DFT results

HSE predicts that BiScPb2O6 (space group Fm-3m, #225) (same cell size and shape as Ba2ScBiO6) has an effective mass of electrons of 0.41 m0.
PBEsol+SOC predicts that RuPtAgAl (space group F-43m) has a calculated bandgap energy of 0.00 eV.
r²SCAN predicts that HgCu2SiSeS2Te (space group Cm, #8) (ε = +3% along [001], all other strain components zero) (remark: doubtful) has a directionally averaged hole effective mass (harmonic mean) of 0.784 m0.
OFR2 gives SnB2VO6 (space group R-3, #148) (-1.6% strain applied along the [0001] axis) a maximum site-projected spin moment of 0.999 μ_B.
r²SCAN predicts that RuCrV6 (space group P4/mmm, #123) has an enthalpy of formation of -0.16 eV per atom.
PET-OMat-S+D3(BJ) (machine-learned potential) gives TlGaSSe (space group P63mc) (+1.2% uniaxial strain along [11-20]) a total energy per atom referenced to zero strain of 0.602 meV/atom and a uniaxial stress (tension positive) of 0.648 GPa.
LDA (VWN) gives PdSe (space group P6_3/mmc, #194) (remark: doubtful) a mean magnitude of the group velocity on the Fermi surface of 4.750 10⁵ m/s.
GGA-PBEsol predicts that W2V3 (space group C2/m, #12) (remark: without LO-TO splitting) has a highest-frequency Γ mode without LO–TO splitting of 291 cm^-1.
r2SCAN+rVV10 gives LaInZnTeSe2 (space group Pm) a mean atomic volume of 31.2 Å^3/atom.
GGA-PBEsol gives Cu2AgCl4 (space group P-42m, #111) a mean atomic volume of 22.5 Å^3/atom.
HSE12s+SOC gives Ta2MoSe4Te2 (space group P3m1) (+3% biaxial strain in the (0001) plane) a calculated bandgap energy of 0.00 eV.
r²SCAN gives In3AuNd (space group I4mm, #107) (same cell size and shape as NdCuIn3) a total magnetic moment per atom of 0.67 μB per atom.